Task: estimate the r2SCAN result for SrMnAsF in P4/nmm (at 600 K).
Answer: phonon frequency below which 50% of the heat is carried 59 cm^-1 and phonon frequency below which 90% of the heat is carried 144 cm^-1

Q: What does r2SCAN give for Ba2Fe2OSe2F2 in I4/mmm (at 300 K)?
A: The phonon frequency below which 50% of the heat is carried is 64 cm^-1 and the phonon frequency below which 90% of the heat is carried is 195 cm^-1.

Task: estimate the r2SCAN result for Si2BAs in I-42d (at 600 K).
Answer: phonon frequency below which 50% of the heat is carried 94 cm^-1 and phonon frequency below which 90% of the heat is carried 164 cm^-1

Task: estimate the r2SCAN+rVV10 result for SrMg5Sb4 in P-3m1 (at 300 K).
Answer: phonon frequency below which 50% of the heat is carried 51 cm^-1 and phonon frequency below which 90% of the heat is carried 103 cm^-1